Formula  Symmetry  System  Theory  Remark  Result
HF₂⁻-mediated Si–O bond scission in the SiO₂ model cluster Si(OH)F₂-OSiH₃ in water  -  6 additional explicit water molecules, 1 M etchant, associative mechanism  ωB97M-V/C-PCM//B3LYP-D4  this method missed its lab check; the change with temperature is unreliable  log10 k (Eyring, per bond, k in s⁻¹, 80 °C, 1 M etchant) 6.1
Ti_Al at the Σ5(310)[001] STGB in NiAl (CsCl structure)  -  solute concentration per unit boundary area: 1.29 nm⁻²  LAK + Landauer transport  the same calculation in r2SCAN missed its lab check on pure metals' clean boundaries; may not be converged  additional specific resistance due to the solute 0.163 fΩ m²; area-normalized resistance 0.758 fΩ m²; mean electron reflection probability 43.1 %; ballistic Landauer conductance per unit area 0.5681 ×10¹⁵ S/m²
the gas-phase reaction SnMe(NMe2)3 → SnHMe(NMe2)2 + MeN=CH2  -  -  r²SCAN-D4//PBE0-D3(BJ)  not checked against measurements  enthalpy of reaction at 298 K 101.5 kJ mol⁻¹
ordered Hf₀.₅Zr₀.₅O₂  Pc, #7  complex formed by substitutional gallium on the hafnium site and substitutional nitrogen on the oxygen site (Ga(Hf)–N(O)), polar orthorhombic phase, Hf and Zr in alternate (001) planes, charge +2, at a 4-fold site of O, C1 symmetry, atom: the defect's N, with 2 O, 1 Ga and 2 Zr as neighbours  DFT-r2SCAN  -  ωE (stiffest axis, all other atoms clamped) 788 cm^-1; second-highest vibrational wavenumber from the single-atom partial Hessian (all other atoms frozen) 600 cm^-1; single-atom vibrational frequency in the softest direction with all other atoms frozen 572 cm^-1
W_3/β-Mo₂N(001) (bare surface)  -  most favorable adsorption geometry found, cluster unreacted with the surface  RPBE  the same calculation in r2SCAN+rVV10 missed its lab check; rests on an intact structure that is metastable against reacting with the surface  energy gain per atom on clustering of isolated adatoms (positive if clustering is favorable) 0.64 eV; energy to remove one atom from the cluster as an isolated adatom 1.24 eV; E_f/atom, referenced to the bulk metal 2.30 eV; average energy per atom needed to remove all atoms of the cluster from the surface to vacuum as free atoms 5.35 eV
gaseous Nb(NEt2)2  -  name: bis(diethylamido)niobium  PBE0-D3(BJ)//ωB97X-D3(BJ)  the doublet is spin-contaminated, so the true gap may differ much  change in electronic energy from quartet to doublet 0.49 eV
loss of CO from RuBr₂(CO) to give RuBr₂ in the gas phase  -  -  B2GP-PLYP-D3(BJ)//ωB97X-D3(BJ)  not checked against measurements  dissociation energy at 0 K 1.51 eV
TaP  I4₁md, #109  isolated 1.09 nm thick (112) slab, thickness: 10 atomic layers, faces: nonequivalent, top termination: Ta, T: 300 K, current direction: [11̄0], projection: atomic spheres  DFT-r2SCAN  magnetic here, unlike the bulk, perhaps spuriously; functionals differ widely on its moments  relative contribution of atomic layer 7 from the top (tantalum) to the ballistic conductance 10.1 %; relative contribution of atomic layer 8 from the top (phosphorus) to the ballistic conductance 0.8 %; relative contribution of atomic layer 9 from the top (tantalum) to the ballistic conductance 26.0 %; relative contribution of atomic layer 10 from the top (phosphorus) to the ballistic conductance 2.3 %
Zr4Al3  P6/mmm  interstitial N  RPBE  not checked against measurements  relative formation energy of N (most stable site = 0) under extreme Zr-rich conditions, at which a native defect forms at no energy cost 0.00 eV; relative formation energy of N (most stable site = 0) under extreme Al-rich conditions, at which a native defect forms at no energy cost 0.00 eV; formation energy above that of the most favorable N site, for chemical potentials at the middle of their allowed range 0.00 eV
Os  P6₃/mmc, #194  carbon interstitial at the I2 intrinsic stacking fault on the (0001) plane  DFT-r2SCAN  -  Q_Bader(C), lowest-energy fault site -1.04 e; nearest-neighbour distance of C at the lowest-energy site in the fault 2.054 angstrom; net atomic charge of C from Bader analysis, far from the fault -1.07 e; dNN(C) far from the fault 2.025 angstrom; V_rel (far from the fault) 7.6 Å^3
Ni in place of one Rh atom 0.2 Å below the Al/Rh-terminated RhAl(110) surface  -  -  RPBE on rescaled rev-vdW-DF2 geometries  the same calculation in rev-vdW-DF2 missed its lab check on pure metals  substitutional formation energy referenced to ferromagnetic solid Ni and to solid Rh 0.81 eV; segregation energy relative to the equivalent site 4.3 Å below the surface (negative if this site is favored) -0.28 eV
F-43m 3C-SiC with Al impurities filling 3.7% of the C sites (N_Al = 1.8×10²¹ cm⁻³)  -  periodically repeated neutral dopants, lattice constants fixed at the undoped r2SCAN values, no SOC  HSE06 on r²SCAN geometries  not checked against measurements; the valence band edge is ill-defined  theoretical mean energy of the second-lowest minority-spin impurity band in the gap (above the valence band edge) 1.91 eV; theoretical bottom of the second-lowest minority-spin impurity band in the gap (above the valence band edge) 1.47 eV; theoretical top of the second-lowest minority-spin impurity band in the gap (above the valence band edge) 2.19 eV; filling of the second-lowest minority-spin impurity band in the gap 56 %; share on Al of the second-lowest minority-spin impurity band in the gap 20 %; weight of the second-lowest minority-spin in-gap impurity band on the atoms neighboring Al 32 %
BMe3 adsorbed on hydroxylated monoclinic HfO2(-111), with 2.3 terminal OH and 2.3 bridging OH per nm²  -  coverage 0.76 × 10¹⁴ cm⁻², molecular state  r²SCAN+rVV10  not checked against measurements  energy of adsorption, negative when adsorption is favorable -0.94 eV
zinc-blende BAs  -  migration of the chlorine interstitial, path: the lowest for long-range travel, charge +1  DFT-PBEsol  not checked against measurements  lowest principal value of the migration dipole tensor, P_saddle − ⟨P_ground⟩ with the ground state averaged over its orientations (positive when it dilates the lattice) -5.4 eV; intermediate principal value of the saddle-point elastic dipole tensor relative to the orientation-averaged ground state (positive = expansive) -4.6 eV; largest principal value of the saddle-point elastic dipole tensor relative to the orientationally averaged ground-state dipole tensor (positive for lattice expansion) 14.2 eV
CH3NC(CH2)NCH3 adsorbed on Si-terminated CoSi2(111)  -  -  rev-vdW-DF2  -  minimum bond length from adsorbed-species nitrogen to surface silicon 1.80 angstrom; minimum bond length from adsorbed-species nitrogen to surface cobalt 2.10 angstrom; C-C bond length of the adsorbed species 1.35 angstrom; maximum C–N bond distance in the adsorbate 1.49 angstrom
reaction MoHCp(CO)2* → MoH(CO)2* + (Cp)* on Mo(110)  -  -  r²SCAN+rVV10//rev-vdW-DF2  this method puts whole depositions too far uphill  reaction energy with each species adsorbed separately 0.16 eV
β-Si₃N₄  P6₃/m, #176  complex formed by substitutional carbon on the silicon site and substitutional oxygen on the nitrogen site (C(Si)–O(N)), charge -2, spin 1/2, on the N site with 3 Si at a mean 1.74 Å, about C1 symmetry, nucleus: Si with 4 N at 1.74 to 1.76 Å, 2.92 Å from the atom with the most spin  PBEsol on HSE06 geometries  -  local spin population from Voronoi analysis 0.022 electrons
EtOH adsorbed on bare amorphous InGaZnO4  -  coverage 0.86 × 10¹⁴ cm⁻², molecular state  r²SCAN+rVV10  not checked against measurements; one small patch, and a learned potential made the glass  energy of adsorption, negative when adsorption is favorable -1.72 eV
Pt  Fm3̄m, #225  boron in an interstitial position (Bᵢ), P_B₂H₆ = P_H₂ = 1 bar, solid solution only, compounds not considered  RPBE on rescaled r²SCAN geometries  the same calculation in r2SCAN missed its lab check on heats of solution; run without spin, though r2SCAN would give the crystal moments; beyond the dilute limit, so only a formal value  common logarithm of the equilibrium B-to-host atom ratio in solid solution at 100 °C 11.5; common logarithm of the equilibrium B-to-host atom ratio in solid solution at 400 °C 8.7; common logarithm of the equilibrium B-to-host atom ratio in solid solution at 800 °C 7.5
bimolecular gas-phase insertion step SiH₂ + SiH₂Cl₂ → SiH₂ClSiH₂Cl  -  -  ωB97X-D3(BJ)  -  q_Hirshfeld(Si) at the reaction site in the product 0.25 e
a-TiO₂ (4.1 OH/nm²)  -  reaction Ru(tmm)(CO)3 → Ru(tmm)(CO)2* + CO (Ru(tmm)(CO)3 = tricarbonyl(trimethylenemethane)ruthenium) at a full inhibitor layer of ethanol (bound by EtOH + OH* → C2H5O* + H2O; 4.1 per nm²), slab cell with a surface area of 1.46 nm²  r²SCAN+rVV10  one patch of a glass that a learned potential made  Bader net atomic charge of the reacting O at the saddle point -1.11 e; Bader net atomic charge of the reacting Ru at the saddle point 0.88 e; Bader net atomic charge of the reacting C at the saddle point 1.18 e
the gas-phase dissociation RuCl(OH) → Ru(OH) + Cl  -  -  CCSD(T)//ωB97X-D3(BJ)  not checked against measurements  dissociation energy at 0 K 4.31 eV
reaction Al(acac)(CH3)* → Al(CH3)* + acac* on Ni(111)  -  acac: acetylacetonate  rev-vdW-DF2  this method missed its lab check  transition-state energy relative to the adsorbed reactant 1.08 eV
sixfold-coordinated site on ScF₃(100)  -  reaction Sc* + F* + Al(CH3)3(g) → Sc(CH3)* + AlF(CH3)2(g) at a top Sc atom (originally bonded to 6 F), A = 1.62 nm² per surface cell  ωB97M-V//r²SCAN+rVV10  not checked against measurements  ΔE_uptake of the ligand 0.49 eV